ωB97M-V/SMD//B3LYP-D4 with no outer waters predicts that the VOF(OH)3²⁻ ion in water solution (distorted square pyramidal, doublet) has a V-F bond order (Wiberg) of 0.42, a Wiberg bond index (WBI) of the V–oxo bond of 1.72, a minimum V–OH Wiberg bond order of 0.55 and a highest WBI among the V–OH bonds of 0.57.